Relaxed structures from a DFT study of V on Pt's site at the 1/2⟨110⟩ 60° dislocation in Pt (Fm-3m)

They can include metastable forms and reference structures, such as a clean host or a free molecule. Learned potentials proposed many of the starting structures, and made any amorphous part.

The defect in the dipole's cell (Pt629V), relaxed in PBEsol with the first 423 atoms held:
630
Lattice="42.2779 0 -0.6929 1.1936 27.1104 0.6847 0 0 8.3149" pbc="T T T"
Pt 40.86 10.074 -0.264
Pt 42.398 12.442 -0.335
Pt 39.259 14.587 -0.259
Pt 14.929 1.365 -0.198
Pt 39.349 7.726 -0.17
Pt 36.134 9.88 -0.16
Pt 37.696 12.225 -0.211
Pt 41.211 3.319 -0.053
Pt 37.839 5.403 -0.083
Pt 34.557 14.402 -0.139
Pt 34.724 0.798 -0.013
Pt 39.685 1.034 0.012
Pt 36.293 3.096 -0.031
Pt 32.961 19.008 -0.016
Pt 28.44 18.987 0.079
Pt 30.981 21.285 0.077
Pt 6.497 8.136 0.16
Pt 23.827 19.183 0.162
Pt 19.104 19.406 0.208
Pt 25.807 21.382 0.175
Pt 20.867 21.591 0.25
Pt 27.601 23.53 0.167
Pt 3.283 10.302 0.276
Pt 32.673 23.462 0.268
Pt 22.611 23.738 0.27
Pt 1.832 7.935 0.397
Pt 3.902 3.552 0.641
Pt 0.425 5.613 0.55
Pt 34.325 25.638 0.584
Pt 2.385 1.282 0.67
Pt 5.384 5.79 0.67
Pt 7.409 1.505 0.841
Pt 36.349 21.351 0.757
Pt 37.831 23.591 0.782
Pt 42.799 23.824 0.782
Pt 39.347 25.862 0.753
Pt 41.306 21.53 0.872
Pt 39.896 19.208 1.022
Pt 40.049 12.33 1.115
Pt 41.607 14.702 1.062
Pt 38.444 16.842 1.143
Pt 12.444 1.446 1.191
Pt 9.064 3.68 1.159
Pt 41.734 7.829 1.162
Pt 38.498 9.97 1.181
Pt 35.341 12.139 1.224
Pt 36.91 14.479 1.191
Pt 14.135 3.605 1.255
Pt 40.266 5.507 1.277
Pt 10.762 5.854 1.346
Pt 36.963 7.631 1.253
Pt 13.284 8.148 1.343
Pt 33.757 16.672 1.294
Pt 35.228 19.006 1.259
Pt 37.2 0.908 1.405
Pt 42.171 1.156 1.377
Pt 38.747 3.204 1.353
Pt 8.763 8.133 1.436
Pt 30.706 18.963 1.42
Pt 2.049 26.11 1.411
Pt 7.009 26.345 1.436
Pt 10.299 10.499 1.458
Pt 11.866 12.784 1.473
Pt 13.451 15.044 1.499
Pt 8.742 15.061 1.545
Pt 15.062 17.283 1.539
Pt 10.327 17.362 1.539
Pt 26.149 19.072 1.509
Pt 7.154 19.589 1.536
Pt 28.346 21.308 1.51
Pt 3.893 21.74 1.505
Pt 8.726 21.892 1.52
Pt 30.121 23.47 1.534
Pt 5.439 24.047 1.453
Pt 5.625 10.413 1.583
Pt 7.17 12.741 1.56
Pt 4.032 14.919 1.631
Pt 5.595 17.263 1.58
Pt 21.477 19.298 1.577
Pt 2.381 19.417 1.591
Pt 16.719 19.502 1.596
Pt 11.931 19.631 1.558
Pt 33.658 21.317 1.557
Pt 23.322 21.483 1.603
Pt 13.566 21.857 1.617
Pt 25.098 23.625 1.606
Pt 10.327 24.161 1.561
Pt 4.186 8.041 1.68
Pt 0.937 10.184 1.742
Pt 2.468 12.557 1.679
Pt 0.869 17.07 1.684
Pt 18.426 21.693 1.653
Pt 20.14 23.853 1.695
Pt 15.229 24.049 1.711
Pt 11.971 26.372 1.709
Pt 16.908 26.219 1.792
Pt 2.878 5.714 1.933
Pt 1.406 3.435 2.005
Pt 35.275 23.471 2.022
Pt 4.893 1.414 2.082
Pt 36.84 25.73 2.113
Pt 41.839 25.987 2.124
Pt 6.46 3.672 2.175
Pt 40.326 23.708 2.189
Pt 42.273 19.314 2.337
Pt 38.853 21.428 2.261
Pt 42.398 12.442 2.437
Pt 40.791 16.959 2.449
Pt 9.943 1.492 2.474
Pt 40.859 10.074 2.507
Pt 39.259 14.587 2.513
Pt 37.541 19.102 2.509
Pt 14.929 1.365 2.573
Pt 8.079 5.824 2.644
Pt 39.349 7.726 2.602
Pt 36.134 9.88 2.612
Pt 37.696 12.225 2.561
Pt 34.557 14.402 2.632
Pt 36.102 16.73 2.608
Pt 36.293 3.096 2.741
Pt 41.211 3.319 2.719
Pt 11.615 3.668 2.662
Pt 37.839 5.403 2.688
Pt 13.394 5.828 2.683
Pt 34.724 0.798 2.759
Pt 39.685 1.034 2.783
Pt 11.017 8.177 2.773
Pt 12.629 10.482 2.798
Pt 14.214 12.732 2.826
Pt 32.961 19.008 2.756
Pt 30.98 21.285 2.848
Pt 2.986 23.939 2.84
Pt 4.534 26.236 2.789
Pt 6.497 8.136 2.932
Pt 7.97 10.47 2.898
Pt 9.519 12.784 2.899
Pt 15.803 14.967 2.87
Pt 11.096 15.078 2.904
Pt 17.423 17.193 2.923
Pt 7.96 17.331 2.938
Pt 12.695 17.344 2.923
Pt 28.44 18.987 2.851
Pt 23.827 19.183 2.934
Pt 4.767 19.512 2.939
Pt 9.541 19.634 2.925
Pt 25.807 21.382 2.947
Pt 1.466 21.637 2.916
Pt 6.312 21.83 2.886
Pt 11.142 21.902 2.95
Pt 27.601 23.53 2.939
Pt 7.883 24.131 2.87
Pt 9.486 26.403 2.935
Pt 3.283 10.302 3.048
Pt 4.817 12.664 3.001
Pt 6.387 15.004 2.968
Pt 3.231 17.173 3.01
Pt 19.104 19.406 2.98
Pt 14.325 19.58 2.967
Pt 20.867 21.591 3.021
Pt 15.994 21.783 3.035
Pt 32.672 23.462 3.04
Pt 22.611 23.738 3.042
Pt 12.779 24.121 3.044
Pt 1.679 14.814 3.077
Pt 17.681 23.958 3.103
Pt 1.832 7.935 3.169
Pt 14.443 26.308 3.173
Pt 0.425 5.613 3.322
Pt 2.385 1.282 3.441
Pt 3.902 3.552 3.412
Pt 5.385 5.79 3.442
Pt 34.325 25.638 3.356
Pt 36.348 21.351 3.529
Pt 39.347 25.862 3.524
Pt 7.409 1.505 3.613
Pt 41.306 21.53 3.643
Pt 37.831 23.591 3.554
Pt 42.799 23.824 3.553
Pt 41.607 14.702 3.833
Pt 39.896 19.208 3.794
Pt 9.064 3.68 3.931
Pt 41.734 7.829 3.933
Pt 40.049 12.33 3.886
Pt 38.444 16.842 3.915
Pt 12.444 1.446 3.963
Pt 14.135 3.605 4.027
Pt 40.266 5.507 4.048
Pt 36.963 7.631 4.025
Pt 38.498 9.97 3.953
Pt 35.341 12.139 3.996
Pt 36.91 14.479 3.962
Pt 35.228 19.006 4.031
Pt 42.171 1.156 4.149
Pt 38.747 3.204 4.125
Pt 10.763 5.854 4.118
Pt 13.284 8.148 4.114
Pt 33.757 16.672 4.065
Pt 37.2 0.908 4.177
Pt 8.763 8.133 4.208
Pt 10.299 10.499 4.23
Pt 11.866 12.784 4.245
Pt 30.706 18.963 4.192
Pt 5.439 24.047 4.225
Pt 2.049 26.11 4.182
Pt 7.009 26.345 4.208
Pt 7.17 12.741 4.331
Pt 13.451 15.044 4.271
Pt 8.742 15.061 4.316
Pt 15.062 17.283 4.311
Pt 10.327 17.362 4.311
Pt 26.149 19.072 4.281
Pt 21.477 19.298 4.349
Pt 7.153 19.589 4.308
Pt 11.931 19.631 4.33
Pt 28.345 21.308 4.282
Pt 33.657 21.317 4.329
Pt 3.893 21.74 4.277
Pt 8.726 21.892 4.292
Pt 30.12 23.47 4.306
Pt 10.327 24.161 4.332
Pt 5.625 10.413 4.355
Pt 2.468 12.557 4.45
Pt 4.032 14.919 4.403
Pt 5.595 17.263 4.352
Pt 2.381 19.417 4.362
Pt 16.719 19.502 4.367
Pt 23.322 21.483 4.375
Pt 18.426 21.693 4.425
Pt 13.566 21.857 4.389
Pt 25.097 23.625 4.377
Pt 4.186 8.041 4.452
Pt 0.937 10.184 4.514
Pt 0.869 17.07 4.456
Pt 20.14 23.853 4.467
Pt 15.229 24.049 4.482
Pt 11.971 26.372 4.48
Pt 16.908 26.219 4.564
Pt 2.878 5.714 4.705
Pt 1.406 3.435 4.777
Pt 35.275 23.471 4.794
Pt 4.894 1.414 4.854
Pt 6.46 3.672 4.947
Pt 36.84 25.729 4.884
Pt 41.839 25.987 4.895
Pt 38.853 21.428 5.033
Pt 40.325 23.708 4.96
Pt 42.273 19.314 5.109
Pt 9.943 1.492 5.246
Pt 42.398 12.442 5.208
Pt 40.791 16.959 5.22
Pt 14.929 1.365 5.345
Pt 40.859 10.074 5.279
Pt 37.696 12.225 5.332
Pt 39.259 14.587 5.284
Pt 37.541 19.102 5.281
Pt 11.615 3.668 5.433
Pt 8.079 5.824 5.416
Pt 39.349 7.726 5.373
Pt 36.134 9.88 5.384
Pt 34.557 14.402 5.404
Pt 36.102 16.73 5.38
Pt 34.724 0.798 5.53
Pt 36.293 3.096 5.513
Pt 41.211 3.319 5.491
Pt 37.839 5.403 5.46
Pt 13.394 5.828 5.455
Pt 11.017 8.177 5.545
Pt 32.961 19.008 5.528
Pt 39.685 1.034 5.555
Pt 12.629 10.482 5.569
Pt 14.214 12.732 5.597
Pt 15.803 14.967 5.641
Pt 28.44 18.987 5.622
Pt 30.98 21.285 5.62
Pt 2.986 23.939 5.612
Pt 7.883 24.131 5.642
Pt 4.534 26.236 5.56
Pt 6.497 8.136 5.703
Pt 7.97 10.47 5.67
Pt 9.519 12.784 5.67
Pt 6.387 15.004 5.739
Pt 11.096 15.078 5.675
Pt 17.423 17.193 5.695
Pt 7.96 17.331 5.71
Pt 12.695 17.344 5.695
Pt 23.827 19.183 5.705
Pt 4.767 19.512 5.711
Pt 9.541 19.634 5.697
Pt 14.325 19.58 5.739
Pt 25.806 21.382 5.718
Pt 1.465 21.637 5.688
Pt 6.312 21.83 5.658
Pt 11.142 21.902 5.722
Pt 27.6 23.529 5.711
Pt 9.486 26.403 5.706
Pt 3.283 10.302 5.819
Pt 4.817 12.664 5.772
Pt 1.679 14.814 5.848
Pt 3.231 17.173 5.782
Pt 19.104 19.406 5.751
Pt 20.867 21.591 5.793
Pt 15.994 21.783 5.807
Pt 32.672 23.462 5.812
Pt 22.61 23.738 5.813
Pt 12.779 24.121 5.815
Pt 1.832 7.935 5.94
Pt 17.68 23.958 5.875
Pt 14.443 26.308 5.944
Pt 0.425 5.613 6.093
Pt 34.325 25.638 6.127
Pt 2.385 1.282 6.213
Pt 3.902 3.552 6.184
Pt 5.385 5.79 6.213
Pt 36.348 21.351 6.3
Pt 37.831 23.591 6.326
Pt 42.799 23.824 6.325
Pt 39.347 25.862 6.296
Pt 7.409 1.505 6.384
Pt 41.306 21.53 6.415
Pt 41.607 14.702 6.605
Pt 39.896 19.208 6.565
Pt 12.444 1.446 6.735
Pt 9.064 3.68 6.702
Pt 41.734 7.829 6.705
Pt 38.498 9.97 6.725
Pt 40.049 12.33 6.658
Pt 36.91 14.479 6.734
Pt 38.444 16.842 6.686
Pt 14.135 3.605 6.798
Pt 40.266 5.507 6.82
Pt 36.963 7.631 6.797
Pt 35.341 12.139 6.768
Pt 33.757 16.672 6.837
Pt 35.228 19.006 6.802
Pt 37.2 0.908 6.948
Pt 42.171 1.156 6.921
Pt 38.747 3.204 6.897
Pt 10.762 5.854 6.889
Pt 13.284 8.148 6.886
Pt 8.763 8.133 6.98
Pt 10.299 10.499 7.002
Pt 11.866 12.784 7.017
Pt 13.451 15.044 7.042
Pt 30.706 18.962 6.963
Pt 3.893 21.74 7.048
Pt 5.439 24.047 6.996
Pt 2.049 26.11 6.954
Pt 7.009 26.345 6.979
Pt 5.625 10.413 7.126
Pt 7.17 12.741 7.103
Pt 8.742 15.061 7.088
Pt 5.595 17.263 7.123
Pt 15.062 17.283 7.083
Pt 10.327 17.362 7.083
Pt 26.149 19.072 7.053
Pt 21.477 19.298 7.12
Pt 2.381 19.417 7.134
Pt 16.719 19.502 7.139
Pt 7.153 19.589 7.08
Pt 11.931 19.631 7.101
Pt 28.345 21.308 7.054
Pt 33.657 21.317 7.101
Pt 23.322 21.483 7.147
Pt 8.726 21.892 7.063
Pt 30.12 23.47 7.078
Pt 25.097 23.625 7.149
Pt 10.327 24.161 7.104
Pt 4.186 8.041 7.224
Pt 2.468 12.557 7.222
Pt 4.032 14.919 7.174
Pt 0.869 17.07 7.227
Pt 18.426 21.693 7.196
Pt 13.566 21.857 7.16
Pt 20.14 23.853 7.239
Pt 0.937 10.184 7.286
Pt 15.229 24.049 7.254
Pt 16.908 26.219 7.336
Pt 11.971 26.372 7.252
Pt 1.406 3.435 7.549
Pt 2.878 5.714 7.477
Pt 4.893 1.414 7.625
Pt 35.275 23.471 7.566
Pt 6.46 3.672 7.718
Pt 40.325 23.708 7.732
Pt 36.84 25.729 7.656
Pt 41.839 25.987 7.667
Pt 38.853 21.428 7.804
Pt 42.273 19.314 7.88
Pt 9.943 1.492 8.018
Pt 40.791 16.959 7.992
Pt 37.541 19.102 8.053
Pt 11.615 3.668 8.205
Pt 8.079 5.824 8.187
Pt 13.393 5.828 8.227
Pt 36.102 16.73 8.152
Pt 11.017 8.177 8.317
Pt 12.629 10.482 8.341
Pt 4.533 26.236 8.332
Pt 7.97 10.47 8.442
Pt 14.214 12.732 8.369
Pt 9.519 12.784 8.442
Pt 15.803 14.967 8.413
Pt 11.096 15.078 8.447
Pt 6.312 21.83 8.429
Pt 2.986 23.939 8.384
Pt 7.883 24.131 8.414
Pt 4.817 12.664 8.544
Pt 6.387 15.004 8.511
Pt 17.423 17.193 8.467
Pt 7.96 17.331 8.482
Pt 12.695 17.344 8.467
Pt 4.767 19.512 8.483
Pt 9.541 19.634 8.468
Pt 14.325 19.58 8.511
Pt 1.465 21.637 8.46
Pt 11.142 21.902 8.493
Pt 9.485 26.403 8.478
Pt 1.679 14.814 8.62
Pt 3.231 17.173 8.554
Pt 15.994 21.783 8.578
Pt 17.68 23.958 8.647
Pt 12.779 24.121 8.587
Pt 14.443 26.308 8.716
Pt 24.831 0.918 -0.366
Pt 29.759 0.769 -0.284
Pt 19.888 1.141 -0.293
Pt 26.501 3.093 -0.281
Pt 28.146 5.295 -0.184
Pt 23.303 5.441 -0.226
Pt 31.399 2.983 -0.14
Pt 33.003 5.25 -0.097
Pt 29.795 7.509 -0.137
Pt 25.009 7.64 -0.119
Pt 34.579 7.553 -0.112
Pt 31.4 9.775 -0.117
Pt 26.671 9.859 -0.127
Pt 28.279 12.094 -0.079
Pt 32.985 12.079 -0.123
Pt 23.579 12.267 -0.052
Pt 29.861 14.354 -0.052
Pt 25.167 14.489 0.01
Pt 31.427 16.641 -0.038
Pt 20.492 14.74 0.06
Pt 26.767 16.723 0.054
Pt 22.111 16.965 0.122
Pt 29.293 25.688 0.234
Pt 24.328 25.876 0.279
Pt 19.376 26.112 0.375
Pt 27.288 0.833 1.026
Pt 22.363 1.027 1.049
Pt 17.409 1.26 1.143
Pt 24.057 3.193 1.101
Pt 28.947 3.021 1.151
Pt 19.134 3.399 1.153
Pt 30.585 5.24 1.243
Pt 25.719 5.402 1.199
Pt 20.891 5.554 1.179
Pt 15.935 5.752 1.247
Pt 22.672 7.73 1.239
Pt 32.245 0.741 1.26
Pt 33.845 3.012 1.324
Pt 35.419 5.311 1.309
Pt 32.184 7.506 1.27
Pt 27.354 7.561 1.253
Pt 17.904 7.95 1.262
Pt 29.022 9.786 1.27
Pt 33.766 9.81 1.256
Pt 24.318 9.888 1.287
Pt 19.617 10.169 1.297
Pt 25.923 12.142 1.321
Pt 30.629 12.059 1.29
Pt 32.209 14.356 1.293
Pt 14.959 10.408 1.368
Pt 21.239 12.391 1.355
Pt 16.56 12.636 1.41
Pt 27.512 14.394 1.367
Pt 22.831 14.608 1.422
Pt 29.096 16.655 1.395
Pt 18.15 14.86 1.466
Pt 24.441 16.833 1.476
Pt 19.772 17.083 1.527
Pt 26.806 25.772 1.622
Pt 31.792 25.649 1.723
Pt 21.851 25.993 1.714
Pt 24.827 0.926 2.406
Pt 29.758 0.768 2.487
Pt 19.881 1.134 2.478
Pt 26.498 3.108 2.493
Pt 21.599 3.282 2.502
Pt 31.399 2.983 2.634
Pt 16.644 3.51 2.587
Pt 28.167 5.278 2.581
Pt 23.347 5.487 2.552
Pt 18.427 5.654 2.591
Pt 29.78 7.504 2.637
V 25.014 7.64 2.605
Pt 20.27 7.84 2.618
Pt 26.639 9.8 2.648
Pt 32.984 12.078 2.648
Pt 33.002 5.25 2.675
Pt 34.574 7.552 2.657
Pt 15.577 8.061 2.684
Pt 31.393 9.774 2.654
Pt 21.95 10.052 2.664
Pt 17.286 10.293 2.716
Pt 28.277 12.086 2.692
Pt 23.581 12.249 2.72
Pt 29.865 14.36 2.719
Pt 31.428 16.643 2.734
Pt 18.901 12.515 2.768
Pt 25.169 14.479 2.78
Pt 20.492 14.738 2.831
Pt 26.767 16.72 2.824
Pt 22.112 16.96 2.891
Pt 29.29 25.692 3.004
Pt 24.328 25.878 3.05
Pt 19.374 26.111 3.146
Pt 27.288 0.834 3.795
Pt 22.361 1.025 3.819
Pt 17.409 1.26 3.915
Pt 28.948 3.02 3.929
Pt 24.055 3.192 3.87
Pt 19.131 3.397 3.923
Pt 25.717 5.403 3.918
Pt 20.886 5.551 3.946
Pt 32.245 0.741 4.032
Pt 30.584 5.24 4.02
Pt 15.934 5.751 4.017
Pt 32.185 7.506 4.04
Pt 27.358 7.555 3.976
Pt 22.674 7.724 3.961
Pt 17.903 7.949 4.031
Pt 29.02 9.784 4.038
Pt 33.766 9.809 4.026
Pt 24.317 9.893 4.013
Pt 33.846 3.012 4.096
Pt 35.418 5.311 4.08
Pt 19.616 10.168 4.075
Pt 14.959 10.408 4.14
Pt 25.923 12.143 4.087
Pt 30.629 12.058 4.059
Pt 21.24 12.389 4.13
Pt 27.512 14.394 4.136
Pt 32.209 14.356 4.065
Pt 16.56 12.637 4.181
Pt 22.831 14.609 4.192
Pt 18.15 14.86 4.237
Pt 29.095 16.654 4.167
Pt 24.441 16.834 4.246
Pt 19.772 17.083 4.297
Pt 26.805 25.773 4.392
Pt 31.792 25.649 4.494
Pt 21.85 25.993 4.487
Pt 24.829 0.919 5.176
Pt 19.887 1.14 5.25
Pt 29.76 0.768 5.259
Pt 26.501 3.091 5.267
Pt 21.593 3.28 5.274
Pt 28.147 5.294 5.349
Pt 23.3 5.438 5.328
Pt 25.011 7.63 5.323
Pt 31.398 2.983 5.408
Pt 16.64 3.51 5.359
Pt 33.003 5.25 5.446
Pt 18.416 5.653 5.362
Pt 29.795 7.509 5.411
Pt 34.579 7.553 5.427
Pt 20.254 7.836 5.392
Pt 31.4 9.774 5.424
Pt 26.669 9.854 5.426
Pt 21.967 10.039 5.43
Pt 32.985 12.079 5.419
Pt 15.573 8.06 5.454
Pt 17.286 10.294 5.488
Pt 28.278 12.092 5.463
Pt 23.58 12.266 5.493
Pt 18.901 12.517 5.541
Pt 29.861 14.353 5.489
Pt 31.427 16.641 5.505
Pt 25.167 14.491 5.551
Pt 20.492 14.74 5.602
Pt 26.767 16.724 5.595
Pt 22.111 16.965 5.662
Pt 29.291 25.688 5.773
Pt 24.326 25.876 5.821
Pt 19.375 26.112 5.918
Pt 27.297 0.814 6.567
Pt 22.361 1.022 6.592
Pt 24.055 3.175 6.643
Pt 17.409 1.26 6.687
Pt 28.942 3.025 6.697
Pt 19.123 3.396 6.696
Pt 25.724 5.367 6.715
Pt 20.863 5.546 6.72
Pt 32.246 0.74 6.804
Pt 30.581 5.244 6.789
Pt 15.928 5.751 6.79
Pt 32.204 7.507 6.813
Pt 27.388 7.566 6.772
Pt 22.638 7.723 6.759
Pt 17.885 7.948 6.804
Pt 29.037 9.793 6.811
Pt 33.77 9.812 6.798
Pt 24.314 9.928 6.807
Pt 19.621 10.167 6.843
Pt 30.633 12.06 6.831
Pt 32.208 14.356 6.836
Pt 33.846 3.012 6.867
Pt 35.418 5.312 6.852
Pt 14.959 10.407 6.911
Pt 25.923 12.169 6.862
Pt 21.243 12.391 6.9
Pt 27.512 14.404 6.909
Pt 29.096 16.655 6.938
Pt 16.559 12.637 6.953
Pt 22.826 14.626 6.965
Pt 18.15 14.861 7.009
Pt 24.442 16.84 7.019
Pt 19.773 17.084 7.07
Pt 26.804 25.768 7.164
Pt 31.791 25.649 7.266
Pt 21.849 25.994 7.258
Pt 21.595 3.282 8.045
Pt 16.642 3.51 8.131
Pt 18.418 5.654 8.136
Pt 20.254 7.837 8.158
Pt 15.573 8.06 8.23
Pt 21.967 10.041 8.211
Pt 17.286 10.294 8.259
Pt 18.901 12.517 8.309

The defect in the perfect supercell (Pt242V), relaxed in PBEsol with the first 39 atoms held:
243
Lattice="21.6026 0 1.3858 12.0015 20.3671 1.3858 0 0 8.3149" pbc="T T T"
Pt 7.201 6.789 1.386
Pt 8.801 9.052 1.386
Pt 8.001 4.526 2.772
Pt 9.601 6.789 2.772
Pt 6.401 9.052 2.772
Pt 11.201 9.052 2.772
Pt 17.602 11.315 2.772
Pt 22.403 11.315 2.772
Pt 19.202 13.578 2.772
Pt 20.803 15.841 2.772
Pt 7.201 6.789 4.157
Pt 8.801 9.052 4.157
Pt 20.002 11.315 4.157
Pt 24.803 11.315 4.157
Pt 21.603 13.578 4.157
Pt 8.001 4.526 5.543
Pt 9.601 6.789 5.543
Pt 6.401 9.052 5.543
Pt 11.201 9.052 5.543
Pt 17.602 11.315 5.543
Pt 22.403 11.315 5.543
Pt 19.202 13.578 5.543
Pt 20.803 15.841 5.543
Pt 7.201 6.789 6.929
Pt 8.801 9.052 6.929
Pt 20.002 11.315 6.929
Pt 24.803 11.315 6.929
Pt 21.603 13.578 6.929
Pt 8.001 4.526 8.315
Pt 9.601 6.789 8.315
Pt 6.401 9.052 8.315
Pt 11.201 9.052 8.315
Pt 17.602 11.315 8.315
Pt 22.403 11.315 8.315
Pt 19.202 13.578 8.315
Pt 20.803 15.841 8.315
Pt 20.002 11.315 9.701
Pt 24.803 11.315 9.701
Pt 21.603 13.578 9.701
Pt 2.397 -0.001 1.388
Pt 7.206 0 1.385
Pt 12.008 0.002 1.384
Pt 16.854 0 1.361
Pt 18.42 2.216 1.361
Pt 3.997 2.258 1.386
Pt 8.802 2.265 1.385
Pt 13.606 2.261 1.388
Pt 5.599 4.523 1.385
Pt 10.404 4.526 1.386
Pt 15.206 4.525 1.388
Pt 12.003 6.787 1.386
Pt 16.803 6.784 1.384
Pt 13.6 9.053 1.385
Pt 10.401 11.319 1.386
Pt 15.203 11.315 1.386
Pt 12 13.583 1.386
Pt 13.598 15.843 1.389
Pt 19.203 0 2.721
Pt 31.988 18.152 2.747
Pt 4.815 -0.001 2.772
Pt 9.6 0 2.77
Pt 14.408 0.001 2.773
Pt 1.603 2.261 2.772
Pt 6.403 2.264 2.772
Pt 11.204 2.263 2.772
Pt 16.018 2.252 2.766
Pt 20.806 2.267 2.777
Pt 3.201 4.524 2.772
Pt 12.806 4.523 2.773
Pt 17.604 4.522 2.772
Pt 22.404 4.526 2.771
Pt 4.8 6.787 2.772
Pt 14.403 6.788 2.771
Pt 19.2 6.785 2.77
Pt 24.002 6.788 2.771
Pt 20.802 9.049 2.77
Pt 16.001 9.055 2.77
Pt 25.603 9.05 2.772
Pt 8.002 11.318 2.771
Pt 12.802 11.312 2.771
Pt 27.205 11.315 2.772
Pt 9.604 13.583 2.772
Pt 14.4 13.579 2.772
Pt 24.003 13.58 2.772
Pt 28.806 13.584 2.771
Pt 11.2 15.845 2.774
Pt 15.998 15.844 2.774
Pt 25.609 15.846 2.77
Pt 30.408 15.861 2.77
Pt 12.787 18.116 2.767
Pt 17.603 18.105 2.772
Pt 22.408 18.106 2.771
Pt 27.222 18.114 2.769
Pt 2.394 -0.001 4.156
Pt 7.202 -0.001 4.16
Pt 11.988 0 4.157
Pt 21.587 0.006 4.158
Pt 3.997 2.257 4.159
Pt 8.802 2.264 4.158
Pt 13.608 2.257 4.157
Pt 18.414 2.252 4.157
Pt 5.598 4.524 4.159
Pt 10.403 4.525 4.157
Pt 15.21 4.521 4.157
Pt 20.001 4.528 4.157
Pt 12.003 6.787 4.157
Pt 16.797 6.802 4.157
Pt 21.601 6.789 4.157
Pt 13.602 9.05 4.157
Pt 18.403 9.053 4.157
Pt 23.202 9.051 4.158
Pt 10.4 11.314 4.158
Pt 15.201 11.317 4.158
Pt 12.006 13.565 4.159
Pt 16.801 13.581 4.158
Pt 26.404 13.579 4.156
Pt 13.594 15.846 4.158
Pt 18.401 15.842 4.158
Pt 23.206 15.843 4.157
Pt 28.004 15.841 4.157
Pt 15.195 18.11 4.157
Pt 20.002 18.103 4.157
Pt 24.807 18.109 4.156
Pt 29.601 18.1 4.162
Pt 4.795 -0.002 5.545
Pt 9.597 -0.001 5.545
Pt 14.405 0.001 5.541
Pt 1.582 2.253 5.546
Pt 6.396 2.261 5.544
Pt 11.201 2.262 5.543
Pt 16.017 2.251 5.547
Pt 20.805 2.267 5.539
Pt 3.195 4.521 5.545
Pt 12.806 4.523 5.541
Pt 17.603 4.522 5.54
Pt 22.402 4.526 5.544
Pt 4.801 6.787 5.543
Pt 14.403 6.787 5.543
Pt 19.2 6.784 5.543
Pt 24.002 6.787 5.544
Pt 20.801 9.05 5.544
Pt 16.001 9.055 5.544
Pt 25.603 9.051 5.543
Pt 8.002 11.318 5.544
Pt 12.802 11.312 5.545
Pt 27.204 11.315 5.543
Pt 9.603 13.583 5.545
Pt 14.4 13.579 5.544
Pt 24.004 13.579 5.543
Pt 28.805 13.578 5.543
Pt 11.2 15.845 5.542
Pt 15.997 15.844 5.542
Pt 25.602 15.843 5.543
Pt 30.406 15.839 5.544
Pt 12.785 18.115 5.548
Pt 17.6 18.104 5.543
Pt 22.401 18.103 5.543
Pt 27.201 18.106 5.543
Pt 31.992 18.116 5.544
Pt 28.82 20.361 5.543
Pt 19.202 0 5.593
Pt 7.199 -0.001 6.93
Pt 12.005 0.002 6.929
Pt 3.988 2.256 6.93
Pt 8.799 2.264 6.93
Pt 13.603 2.261 6.926
Pt 5.596 4.523 6.929
Pt 10.403 4.525 6.929
Pt 15.205 4.524 6.926
Pt 19.999 4.506 6.931
Pt 12.002 6.787 6.929
Pt 16.803 6.784 6.929
Pt 21.601 6.783 6.93
Pt 18.402 9.048 6.929
Pt 13.6 9.052 6.929
Pt 23.201 9.052 6.929
Pt 10.401 11.319 6.931
Pt 15.203 11.314 6.93
Pt 12 13.583 6.931
Pt 16.801 13.58 6.929
Pt 26.404 13.579 6.93
Pt 13.598 15.842 6.927
Pt 18.4 15.841 6.929
Pt 23.205 15.843 6.93
Pt 28.003 15.841 6.929
Pt 15.198 18.106 6.927
Pt 20.002 18.102 6.93
Pt 24.806 18.109 6.929
Pt 29.6 18.1 6.924
Pt 16.852 0 6.953
Pt 21.551 0 6.953
Pt 18.418 2.215 6.953
Pt 4.797 -0.002 8.315
Pt 9.603 0.001 8.314
Pt 14.423 0.005 8.314
V 19.202 0 8.315
Pt 20.767 2.214 8.315
Pt 1.583 2.253 8.313
Pt 6.397 2.261 8.315
Pt 11.203 2.263 8.315
Pt 15.999 2.265 8.314
Pt 3.195 4.521 8.314
Pt 12.806 4.524 8.315
Pt 17.605 4.506 8.314
Pt 22.399 4.521 8.315
Pt 4.801 6.787 8.315
Pt 14.403 6.789 8.314
Pt 19.202 6.776 8.314
Pt 24.006 6.794 8.315
Pt 16.003 9.05 8.314
Pt 20.801 9.048 8.315
Pt 25.604 9.052 8.315
Pt 8.002 11.319 8.315
Pt 12.801 11.317 8.316
Pt 27.204 11.314 8.315
Pt 9.602 13.591 8.316
Pt 14.4 13.578 8.316
Pt 24.003 13.58 8.315
Pt 28.805 13.584 8.316
Pt 15.998 15.842 8.315
Pt 25.608 15.845 8.316
Pt 11.198 15.862 8.316
Pt 30.407 15.86 8.318
Pt 12.805 18.102 8.315
Pt 17.601 18.104 8.315
Pt 22.407 18.106 8.315
Pt 27.221 18.114 8.316
Pt 31.987 18.151 8.34
Pt 14.381 20.362 8.315
Pt 21.552 0 9.676
Pt 20 4.507 9.698
Pt 21.602 6.784 9.699
Pt 18.402 9.048 9.699
Pt 23.203 9.053 9.701
Pt 16.801 13.58 9.701
Pt 26.4 13.573 9.701
Pt 18.401 15.842 9.701
Pt 23.207 15.844 9.701
Pt 28.008 15.847 9.7
Pt 15.2 18.105 9.703
Pt 20.005 18.103 9.7
Pt 24.816 18.11 9.7
Pt 29.639 18.153 9.7
